Calculated properties

B3LYP-D4/C-PCM with 12 explicit outer waters predicts that [Ag(CH2N5)(OH)]− in water (linear, singlet, ligand bound by 1 ring N; ligand, in any protonation state: 5-aminotetrazolate) has a mean bond length from Ag to the ligand's ring N of 2.093 Å, a mean bond length from Ag to hydroxide of 2.092 Å, a number of hydrogen bonds donated to the outer waters of 3 and a number of hydrogen bonds accepted from the outer waters of 5.